Computed values

* Mo(PF3)/MoSi2(10-11) (hexagonal phase, Si termination): rev-vdW-DF2 d(Mo_ads–Si_surf), shortest 2.42 angstrom, minimum Mo-Mo bond length between adsorbate and surface 2.64 angstrom, molybdenum–phosphorus bond length in the adsorbate 2.40 angstrom, maximum F–P bond distance in the adsorbate 1.59 angstrom